amorphous In-Ga-Zn oxide (In:Ga:Zn = 1:3:6), O atom (bonded to 1 In, 1 Ga and 2 Zn at 1.92 to 2.17 Å), defect-free, quenched sample 8 by LAK on r2SCAN geometries (remark: such values missed their lab check; a learned potential made the glass) -> ¹⁷O quadrupolar coupling constant C_Q -1.92 MHz
amorphous mixed oxide of indium, gallium and zinc in the atomic proportions 1:4:1, O atom (bonded to 1 In and 2 Ga at 1.85 to 2.10 Å), undefected host, quenched structure no. 6 by LAK on r2SCAN geometries (remark: such values missed their lab check; a learned potential made the glass) -> ¹⁷O quadrupolar coupling constant C_Q 5.77 MHz
amorphous indium gallium oxide with an atomic In:Ga ratio of 3:1, O atom (bonded to 3 In and 1 Ga at 2.17 to 2.30 Å), undefected host, quenched structure no. 7 by LAK on r2SCAN geometries (remark: such values missed their lab check; a learned potential made the glass) -> ¹⁷O quadrupolar coupling constant C_Q 3.87 MHz
amorphous indium zinc oxide with an atomic In:Zn ratio of 2:1, O atom (neighbours In at 2.09 Å (which has 6 O), In at 2.19 Å (6 O), In at 2.25 Å (5 O); 2.56 Å from the defect) at interstitial H (charge -1; as H on metal; nearest metals In at 1.8 Å, In at 1.9 Å, Zn at 2.6 Å, In at 3.2 Å and Zn at 3.5 Å) by HSE06 on r2SCAN geometries (remark: such values missed their lab check; a learned potential made the glass; usually not the lowest form at this charge) -> ¹⁷O quadrupolar coupling constant C_Q 4.07 MHz, EFG asymmetry parameter η 0.36
amorphous gallium zinc oxide with an atomic Ga:Zn ratio of 2:1, O atom (bonded to 2 Ga and 1 Zn; 3.16 Å from the defect) at an O vacancy holding one H (charge +1; as H on metal; the missing O was bonded to 3 Ga; nearest metals Ga at 1.7 Å, Ga at 2.1 Å, Ga at 3.0 Å, Ga at 3.0 Å and Zn at 3.1 Å) by LAK on r2SCAN geometries (remark: such values missed their lab check; a learned potential made the glass) -> ¹⁷O quadrupolar coupling constant C_Q -4.36 MHz
amorphous indium gallium oxide with an atomic In:Ga ratio of 1:2, O atom (of a hydroxyl; neighbours Ga at 1.88 Å (which has 4 O), In at 2.21 Å (5 O); H at 0.975 Å; 0.97 Å from the defect) at interstitial H (charge -1; as a hydroxyl; nearest metals Ga at 2.4 Å, Ga at 2.5 Å, Ga at 2.8 Å, In at 2.9 Å and In at 3.2 Å) by LAK on r2SCAN geometries (remark: such values missed their lab check; a learned potential made the glass; metals trap two of the electrons, and in HSE06 such forms are almost never as stable as charge +1; includes a lasting rearrangement of the glass; the sign means little, as η is near 1) -> ¹⁷O quadrupolar coupling constant C_Q -7.11 MHz, EFG asymmetry parameter η 0.87
amorphous mixed oxide of indium, gallium and zinc in the atomic proportions 3:1:1, O atom (bonded to 1 In and 3 Zn; 2.62 Å from the defect) at interstitial H (charge -1; as H on metal; nearest metals Zn at 1.6 Å, In at 1.9 Å, In at 2.3 Å, Zn at 3.0 Å and Zn at 3.5 Å) by r²SCAN (remark: such values missed their lab check; a learned potential made the glass; usually not the lowest form at this charge) -> ¹⁷O quadrupolar coupling constant C_Q -0.67 MHz, EFG asymmetry parameter η 0.53
amorphous mixed oxide of indium, gallium and zinc in the atomic proportions 5:1:6, O atom (bonded to 3 In and 1 Zn; 3.90 Å from the defect) at an O vacancy (charge 0; the missing O was bonded to 4 Zn; nearest metals Zn at 1.6 Å, Zn at 1.6 Å, Zn at 1.7 Å, Zn at 2.1 Å and Ga at 3.5 Å) by HSE06 on r2SCAN geometries (remark: such values missed their lab check; a learned potential made the glass; the sign means little, as η is near 1) -> ¹⁷O quadrupolar coupling constant C_Q 1.84 MHz
amorphous gallium zinc oxide with an atomic Ga:Zn ratio of 1:1, O atom (bonded to 1 Ga and 2 Zn; 3.57 Å from the defect) at an O vacancy holding one H (charge +1; as H on metal; the missing O was bonded to 1 Ga and 3 Zn; nearest metals Zn at 1.9 Å, Zn at 1.9 Å, Ga at 2.0 Å, Zn at 2.4 Å and Zn at 3.7 Å) by r²SCAN (remark: such values missed their lab check; a learned potential made the glass) -> ¹⁷O quadrupolar coupling constant C_Q 5.87 MHz, EFG asymmetry parameter η 0.48
amorphous In-Ga oxide (In:Ga = 2:1), O atom (bonded to 3 In and 1 Ga at 1.89 to 2.65 Å), defect-free, quenched sample 8 by r2SCAN with semicore states (remark: such values missed their lab check; a learned potential made the glass) -> ¹⁷O quadrupolar coupling constant C_Q 4.65 MHz
amorphous mixed oxide of indium, gallium and zinc in the atomic proportions 2:3:1, O atom (bonded to 3 In and 1 Zn at 1.94 to 2.29 Å), undefected host, quenched structure no. 3 by r2SCAN with semicore states (remark: such values missed their lab check; a learned potential made the glass) -> ¹⁷O quadrupolar coupling constant C_Q 3.89 MHz
amorphous gallium zinc oxide with an atomic Ga:Zn ratio of 1:5, O atom (bonded to 5 Zn; 2.42 Å from the defect) at an O vacancy holding one H (charge +1; as H on metal; the missing O was bonded to 4 Zn; nearest metals Zn at 1.9 Å, Zn at 2.0 Å, Zn at 2.0 Å, Zn at 2.4 Å and Zn at 3.1 Å) by HSE06 on r2SCAN geometries (remark: such values missed their lab check; a learned potential made the glass) -> ¹⁷O quadrupolar coupling constant C_Q 1.59 MHz
amorphous In-Ga-Zn oxide (In:Ga:Zn = 3:2:1), O atom (bonded to 2 In and 1 Ga; 2.96 Å from the defect) at interstitial H (charge -1; as H on metal; nearest metals In at 1.9 Å, In at 2.2 Å, In at 2.7 Å, In at 2.8 Å and Ga at 2.9 Å) by HSE06 on r2SCAN geometries (remark: such values missed their lab check; a learned potential made the glass; usually not the lowest form at this charge) -> ¹⁷O quadrupolar coupling constant C_Q 5.15 MHz
amorphous mixed oxide of indium, gallium and zinc in the atomic proportions 1:3:2, O atom (bonded to 2 In and 1 Ga; 2.88 Å from the defect) at an O vacancy holding one H (charge -1; as H on metal; the missing O was bonded to 2 In, 1 Ga and 1 Zn; nearest metals Ga at 2.1 Å, In at 2.2 Å, Zn at 2.2 Å, In at 2.4 Å and Zn at 3.2 Å) by LAK on r2SCAN geometries (remark: such values missed their lab check; a learned potential made the glass; it may ionize in a larger cell; metals trap two of the electrons, and in HSE06 such forms are almost never as stable as charge +1) -> ¹⁷O quadrupolar coupling constant C_Q 4.91 MHz
amorphous In-Ga-Zn oxide (In:Ga:Zn = 1:1:2), O atom (bonded to 3 In and 1 Zn; 3.00 Å from the defect) at an O vacancy (charge +2; the missing O was bonded to 4 Zn; nearest metals Zn at 1.9 Å, Zn at 2.2 Å, Zn at 2.4 Å, Zn at 2.7 Å and Zn at 2.9 Å) by LAK on r2SCAN geometries (remark: such values missed their lab check; a learned potential made the glass) -> ¹⁷O quadrupolar coupling constant C_Q 0.85 MHz
amorphous mixed oxide of indium, gallium and zinc in the atomic proportions 2:1:3, O atom (bonded to 2 In, 1 Ga and 1 Zn at 1.87 to 2.36 Å), undefected host, quenched structure no. 4 by LAK on r2SCAN geometries (remark: such values missed their lab check; a learned potential made the glass) -> ¹⁷O quadrupolar coupling constant C_Q 2.96 MHz
amorphous indium gallium oxide with an atomic In:Ga ratio of 1:5, O atom (bonded to 3 Ga; 3.64 Å from the defect) at interstitial H (charge -1; as a hydroxyl; nearest metals Ga at 2.2 Å, Ga at 2.3 Å, In at 2.7 Å, Ga at 3.3 Å and Ga at 3.6 Å) by HSE06 on r2SCAN geometries (remark: such values missed their lab check; a learned potential made the glass; the structure isn't a minimum in HSE06; it may ionize in a larger cell; metals trap two of the electrons, and in HSE06 such forms are almost never as stable as charge +1) -> ¹⁷O quadrupolar coupling constant C_Q 6.14 MHz
amorphous indium zinc oxide with an atomic In:Zn ratio of 1:5, O atom (bonded to 4 Zn; 3.04 Å from the defect) at an O vacancy (charge +2; the missing O was bonded to 1 In and 3 Zn; nearest metals Zn at 2.2 Å, In at 2.3 Å, Zn at 2.3 Å, Zn at 2.5 Å and Zn at 3.3 Å) by r²SCAN (remark: such values missed their lab check; a learned potential made the glass) -> ¹⁷O quadrupolar coupling constant C_Q 2.39 MHz, EFG asymmetry parameter η 0.81
amorphous gallium zinc oxide with an atomic Ga:Zn ratio of 5:1, O atom (bonded to 3 Ga and 1 Zn; 3.13 Å from the defect) at interstitial H (charge -1; as a hydroxyl; nearest metals Ga at 2.4 Å, Ga at 2.5 Å, Ga at 2.6 Å, Ga at 2.6 Å and Ga at 2.9 Å) by LAK on r2SCAN geometries (remark: such values missed their lab check; a learned potential made the glass; metals trap two of the electrons; includes a lasting rearrangement of the glass) -> ¹⁷O quadrupolar coupling constant C_Q 2.14 MHz
amorphous indium gallium oxide with an atomic In:Ga ratio of 1:1, O atom (bonded to 1 In and 2 Ga; 3.26 Å from the defect) at an O vacancy (charge 0; the missing O was bonded to 3 In and 1 Ga; nearest metals In at 1.7 Å, In at 2.0 Å, In at 2.4 Å, Ga at 2.4 Å and Ga at 3.4 Å) by HSE06 on r2SCAN geometries (remark: such values missed their lab check; a learned potential made the glass) -> ¹⁷O quadrupolar coupling constant C_Q 3.77 MHz
amorphous Ga2O3, O atom (bonded to 3 Ga; 3.43 Å from the defect) at an O vacancy with one H 2.6 Å away (charge -1; as H on metal; the missing O was bonded to 4 Ga; the metals nearest to the vacant site are Ga at 1.5 Å, Ga at 1.8 Å, Ga at 2.3 Å, Ga at 2.3 Å and Ga at 3.3 Å) by HSE06 on r2SCAN geometries (remark: such values missed their lab check; a learned potential made the glass; metals trap two of the electrons) -> ¹⁷O quadrupolar coupling constant C_Q 5.88 MHz
amorphous In-Ga-Zn oxide (In:Ga:Zn = 3:1:2), O atom (bonded to 2 In and 2 Zn; 3.80 Å from the defect) at an O vacancy holding two H (charge +2; as one H on metal and a hydroxyl; the missing O was bonded to 4 In; nearest metals In at 2.1 Å, In at 2.3 Å, In at 2.3 Å, In at 2.6 Å and Ga at 3.5 Å) by r²SCAN (remark: such values missed their lab check; a learned potential made the glass) -> ¹⁷O quadrupolar coupling constant C_Q 2.50 MHz, EFG asymmetry parameter η 0.68
amorphous mixed oxide of indium, gallium and zinc in the atomic proportions 1:1:4, O atom (neighbours Zn at 1.99 Å (which has 4 O), Zn at 2.07 Å (3 O), In at 2.11 Å (5 O), In at 2.22 Å (6 O); 3.22 Å from the defect) at an O vacancy (charge 0; the missing O was bonded to 4 Zn; nearest metals Zn at 1.6 Å, Zn at 1.7 Å, Zn at 1.8 Å, Zn at 1.8 Å and Ga at 3.5 Å) by r²SCAN (remark: such values missed their lab check; a learned potential made the glass; the sign means little, as η is near 1) -> ¹⁷O quadrupolar coupling constant C_Q -1.59 MHz, EFG asymmetry parameter η 0.91
amorphous gallium zinc oxide with an atomic Ga:Zn ratio of 1:2, O atom (bonded to 1 Ga and 3 Zn; 3.05 Å from the defect) at an O vacancy holding one H (charge -1; as H on metal; the missing O was bonded to 1 Ga and 3 Zn; nearest metals Ga at 1.8 Å, Zn at 2.1 Å, Zn at 2.2 Å, Zn at 2.8 Å and Zn at 3.2 Å) by LAK on r2SCAN geometries (remark: such values missed their lab check; a learned potential made the glass; metals trap two of the electrons, and in HSE06 such forms are almost never as stable as charge +1) -> ¹⁷O quadrupolar coupling constant C_Q -2.92 MHz